Simulation summary

1. VMoCr14 (space group Cmmm): r2SCAN meta-GGA states at the Fermi level 0.19 per eV per atom
2. La8BiSb5 (space group I-4): r2SCAN+rVV10 mean Bader charge (La) 1.31 e, mean Bader charge (Bi) -1.65 e, mean Bader charge (Sb) -1.77 e